Computed values

Within r2SCAN+rVV10, MoO2Cl2 adsorbed on a full inhibitor layer of HCOOH (bound by HCOOH → CHO2* + ½ H2; 5.6 per nm²), less one molecule per cell, on bare (100) face of TiN (surface cell area 1.78 nm²) is found to have a nearest-neighbour distance from the molecule's O to surface Ti of 1.92 Å, a height of the precursor Mo atom above the topmost heavy atom of the undisturbed layer of 0.5 Å and a net Bader charge on the adsorbed molecule of -1.08 e.